Computed values

r2SCAN ΔSCF on r2SCAN+rVV10 geometries run on SiO2 (amorphous, 4.1 surface OH per nm²), V atom (in ClOV; bonded to O and Cl, and to 2 O of the surface) of the adsorbed product of the step O-H* + O-VOCl2* → (O)2VOCl* + HCl (earlier: VOCl3 binds at O-H and loses Cl as HCl), adsorbed at an areal density of 0.69/nm² (remark: not checked against measurements; one small patch, and a learned potential made the glass; the surface is metastable, as it has a lower form; the product may have lower forms; less sure for a transition metal in a compound) finished: initial-state effect on the vanadium 2p3/2 binding-energy shift with respect to V bound to O and 3 Cl in gas-phase VOCl3 = 0.26 eV